Calculated properties

one Ni adatom on free-standing monolayer 1H-MoS₂ with one Mo replaced by Re by r2SCAN+rVV10 (remark: this method missed its lab check) → E_bind at the most favourable binding site, free-atom reference, positive when bound 3.28 eV, transition-state energy for penetration relative to the free atom -0.33 eV, most favourable site energy per Ni atom relative to bulk Ni 1.57 eV, saddle-point energy for Ni permeation through the sheet, relative to bulk Ni 4.52 eV, relative energy of the deepest site (zero: adatom on pristine sheet) 0.00 eV, ΔE_TS for passing through the sheet (ref. adatom on pristine sheet) 2.95 eV
copper (space group Fm-3m), Rh_Cu + O_i defect complex, supercell with 108 lattice sites by r2SCAN meta-GGA (remark: not checked against measurements) → binding energy of the lowest-energy configuration found (positive = attractive) -0.004 eV
one Ti atom on free-standing monolayer 1H-TaS2 with one S vacancy in the upper face by r2SCAN+rVV10 on rev-vdW-DF2 geometries (remark: this method missed its lab check; noisy, as this method makes the sheet falsely magnetic) → E_bind at the most favourable binding site, free-atom reference, positive when bound 5.29 eV, transition-state energy for penetration relative to the free atom -2.80 eV, relative energy of the deepest site (zero: adatom on pristine sheet) 0.50 eV, ΔE_TS for passing through the sheet (ref. adatom on pristine sheet) 2.98 eV
single Pd atom on suspended graphene with one C vacancy and N substituted at all 3 rim sites by rev-vdW-DF2 on r2SCAN+rVV10 geometries (remark: the same calculation in r2SCAN+rVV10 missed its lab check) → E_bind at the most favourable binding site, free-atom reference, positive when bound 2.62 eV, transition-state energy for penetration relative to the free atom 0.08 eV, relative energy of the deepest site (zero: adatom on pristine sheet) -1.31 eV, ΔE_TS for passing through the sheet (ref. adatom on pristine sheet) 1.39 eV
single Ir atom on freestanding pristine monolayer SnS₂ in the 1T phase by rev-vdW-DF2 on r2SCAN+rVV10 geometries (remark: the same calculation in r2SCAN+rVV10 missed its lab check) → E_bind at the most favourable binding site, free-atom reference, positive when bound 6.13 eV, transition-state energy for penetration relative to the free atom -4.33 eV
single Cs atom on free-standing pristine h-BN monolayer by HSE06+rVV10 on r2SCAN+rVV10 geometries (remark: the same calculation in r2SCAN+rVV10 missed its lab check) → E_bind at the most favourable binding site, free-atom reference, positive when bound 0.28 eV, transition-state energy for penetration relative to the free atom 13.68 eV
single Pb atom on S-deficient freestanding monolayer 1H-NbS₂, one S atom removed from the top surface by rev-vdW-DF2 (remark: the same calculation in r2SCAN+rVV10 missed its lab check) → E_bind at the most favourable binding site, free-atom reference, positive when bound 3.65 eV, transition-state energy for penetration relative to the free atom 1.54 eV, most favourable site energy per Pb atom relative to bulk Pb -0.50 eV, saddle-point energy for Pb permeation through the sheet, relative to bulk Pb 4.69 eV, relative energy of the deepest site (zero: adatom on pristine sheet) 0.49 eV, ΔE_TS for passing through the sheet (ref. adatom on pristine sheet) 5.68 eV
one Fe atom on free-standing monolayer 1H-MoS2 with one Mo vacancy by rev-vdW-DF2 on r2SCAN+rVV10 geometries (remark: the same calculation in r2SCAN+rVV10 missed its lab check) → E_bind at the most favourable binding site, free-atom reference, positive when bound 9.19 eV, relative energy of the deepest site (zero: adatom on pristine sheet) -6.90 eV
single Mn atom on freestanding pristine monolayer InSe by RPBE on r2SCAN+rVV10 geometries (remark: the same calculation in r2SCAN+rVV10 missed its lab check) → E_bind at the most favourable binding site, free-atom reference, positive when bound 0.94 eV
one Cr atom on free-standing monolayer h-BN with a six-atom hole (one ring) by r2SCAN+rVV10 (remark: this method missed its lab check) → E_bind at the most favourable binding site, free-atom reference, positive when bound 4.61 eV, most favourable site energy per Cr atom relative to bulk Cr -0.87 eV, relative energy of the deepest site (zero: adatom on pristine sheet) -4.36 eV
individual Cs atom on a free-standing 1H-TaS₂ membrane with a single-atom Ta vacancy by RPBE on rev-vdW-DF2 geometries (remark: the same calculation in r2SCAN+rVV10 missed its lab check) → E_bind at the most favourable binding site, free-atom reference, positive when bound 3.29 eV, transition-state energy for penetration relative to the free atom 2.05 eV, relative energy of the deepest site (zero: adatom on pristine sheet) -0.16 eV, ΔE_TS for passing through the sheet (ref. adatom on pristine sheet) 5.18 eV
one W atom on a suspended 1H-MoS₂ monolayer having a single upper-face S vacancy, with 2% biaxial tensile strain by rev-vdW-DF2 on r2SCAN+rVV10 geometries (remark: the same calculation in r2SCAN+rVV10 missed its lab check) → E_bind at the most favourable binding site, free-atom reference, positive when bound 5.53 eV, transition-state energy for penetration relative to the free atom -3.09 eV, relative energy of the deepest site (zero: adatom on pristine sheet) -0.89 eV, ΔE_TS for passing through the sheet (ref. adatom on pristine sheet) 1.56 eV
1T-TiS₂ monolayer, free-standing, with one top-side S point vacancy and one Al atom by r2SCAN+rVV10 (remark: this method missed its lab check; a site away from the opening is lower) → E_bind at the most favourable binding site, free-atom reference, positive when bound 3.36 eV, most favourable site energy per Al atom relative to bulk Al 0.37 eV, relative energy of the deepest site (zero: adatom on pristine sheet) 0.16 eV
Na adatom on free-standing graphene with a hexavacancy (one six-membered ring missing) whose 6 rim atoms are replaced by O by RPBE on r2SCAN+rVV10 geometries (remark: the same calculation in r2SCAN+rVV10 missed its lab check) → E_bind at the most favourable binding site, free-atom reference, positive when bound 1.45 eV, relative energy of the deepest site (zero: adatom on pristine sheet) -1.01 eV
single K atom on freestanding pristine monolayer HfSe₂ in the 1T phase by rev-vdW-DF2 on r2SCAN+rVV10 geometries (remark: the same calculation in r2SCAN+rVV10 missed its lab check) → E_bind at the most favourable binding site, free-atom reference, positive when bound 2.50 eV
Re on free-standing graphene with an N_4 divacancy (N substituting rim carbons) by r2SCAN+rVV10 (remark: this method missed its lab check; a second code binds it more weakly) → E_bind at the most favourable binding site, free-atom reference, positive when bound 7.16 eV, transition-state energy for penetration relative to the free atom -7.11 eV
single Pd atom on a suspended 1T-PtSe₂ monolayer containing a single Pt vacancy by rev-vdW-DF2 on r2SCAN+rVV10 geometries (remark: the same calculation in r2SCAN+rVV10 missed its lab check; a much deeper state that heals the lattice may be missing) → E_bind at the most favourable binding site, free-atom reference, positive when bound 4.32 eV, relative energy of the deepest site (zero: adatom on pristine sheet) -1.89 eV
single Hf atom on free-standing ML 1H-TaS₂ with one empty S column by RPBE on rev-vdW-DF2 geometries (remark: the same calculation in r2SCAN+rVV10 missed its lab check) → E_bind at the most favourable binding site, free-atom reference, positive when bound 6.24 eV, transition-state energy for penetration relative to the free atom -3.83 eV, relative energy of the deepest site (zero: adatom on pristine sheet) 0.05 eV, ΔE_TS for passing through the sheet (ref. adatom on pristine sheet) 2.46 eV
one Cs atom on suspended graphene with a hexa-vacancy comprising one hexagonal ring by r2SCAN+rVV10 (remark: this method missed its lab check) → E_bind at the most favourable binding site, free-atom reference, positive when bound 3.09 eV, transition-state energy for penetration relative to the free atom -2.65 eV, most favourable site energy per Cs atom relative to bulk Cs -2.32 eV, saddle-point energy for Cs permeation through the sheet, relative to bulk Cs -1.87 eV, relative energy of the deepest site (zero: adatom on pristine sheet) -1.35 eV, ΔE_TS for passing through the sheet (ref. adatom on pristine sheet) -0.90 eV
single silver adatom on suspended monolayer WS₂ (1H polytype) without defects by rev-vdW-DF2 on r2SCAN+rVV10 geometries (remark: the same calculation in r2SCAN+rVV10 missed its lab check) → E_bind at the most favourable binding site, free-atom reference, positive when bound 0.58 eV, transition-state energy for penetration relative to the free atom 6.83 eV
Ta single atom on suspended monolayer h-BN containing a four-atom vacancy cluster (B + 3 nearest neighbours) by HSE06+rVV10 on r2SCAN+rVV10 geometries (remark: the same calculation in r2SCAN+rVV10 missed its lab check) → E_bind at the most favourable binding site, free-atom reference, positive when bound 3.83 eV, transition-state energy for penetration relative to the free atom -3.81 eV, relative energy of the deepest site (zero: adatom on pristine sheet) -3.15 eV, ΔE_TS for passing through the sheet (ref. adatom on pristine sheet) -3.13 eV
one Pt atom on free-standing monolayer 1H-WSe2 with one W vacancy by rev-vdW-DF2 on r2SCAN+rVV10 geometries (remark: the same calculation in r2SCAN+rVV10 missed its lab check) → E_bind at the most favourable binding site, free-atom reference, positive when bound 7.61 eV, transition-state energy for penetration relative to the free atom -7.51 eV, relative energy of the deepest site (zero: adatom on pristine sheet) -4.95 eV, ΔE_TS for passing through the sheet (ref. adatom on pristine sheet) -4.84 eV
one Al atom on a free-standing 1H-WSe₂ sheet with an O impurity on one Se site of the upper surface by rev-vdW-DF2 on r2SCAN+rVV10 geometries (remark: the same calculation in r2SCAN+rVV10 missed its lab check) → E_bind at the most favourable binding site, free-atom reference, positive when bound 1.69 eV, transition-state energy for penetration relative to the free atom 1.65 eV, relative energy of the deepest site (zero: adatom on pristine sheet) -0.80 eV, ΔE_TS for passing through the sheet (ref. adatom on pristine sheet) 2.54 eV
single Ta atom on free-standing ML 1H-WSe₂ with one empty Se column by HSE06+rVV10 on r2SCAN+rVV10 geometries (remark: the same calculation in r2SCAN+rVV10 missed its lab check) → E_bind at the most favourable binding site, free-atom reference, positive when bound 6.23 eV, transition-state energy for penetration relative to the free atom -4.25 eV, relative energy of the deepest site (zero: adatom on pristine sheet) -4.38 eV, ΔE_TS for passing through the sheet (ref. adatom on pristine sheet) -2.40 eV